First-principles data

BaSr₂ZnSi₂O₈ in P3̄m1
functional: PBEsol
remark: without LO-TO splitting
highest optical phonon frequency at Γ: 992 cm^-1

Ba-Ca compound Ba₅Ca in P4/mmm
functional: rMS-RPBEl
volume per atom: 64.4 Å3/atom

Mg₂Sc₂S₂Se₃ in P3̄m1, at the lattice parameters of Mg₂Ga₂S₂Se₃
functional: DD-RSH-CAM
calculated Eg (direct): 2.850 eV

Pb2AlNbO6 in P4/mmm
functional: MACE-MPA-0 (machine-learned potential)
minimum optical phonon frequency ω_min at the Γ point (imaginary modes negative): -99.81 cm^-1

Ga₃Al₂N₄P in Cm, under biaxial strain of +2% in the (010) plane
functional: r2SCAN
minimum optical phonon frequency ω_min at the Γ point (imaginary modes negative): 114.2 cm^-1

Sc5GaN6 in Pmmm
functional: PBEsol
volume per atom: 10.9 Å3/atom

2H-WSe2 in P63/mmc, +1.5% biaxial strain in the (0001) plane
functional: optB88-vdW
calculated band gap: 0.96 eV
observed: unstrained WSe2 (P63/mmc): band gap 1.22 eV (indirect)

ordered Mg₂Sn₀.₅Si₀.₅O₄ in I4̄
functional: r2SCAN+D3(BJ)-ATM
enthalpy of formation: -2.67 eV/atom